Simulation summary

Calculations on FE Hf0.5Zr0.5O2(001) (Pca2_1) between Si-terminated CoSi2(001) plates with no voltage across them (8 cation planes thick, ordered alloy, fluorite-type CoSi2 strained to fit the film, abrupt single-domain model, polarization counted from cubic fluorite, with 1/2 H added for each outermost cation at its top interface, polarized away from the top interface) with RPBE on r2SCAN+rVV10 geometries (remark: not checked against measurements; the electrode is strained by up to 5.1%) yield an out-of-plane electric field E_film (negative if opposed to the polarization P) of 0.8 MV/cm.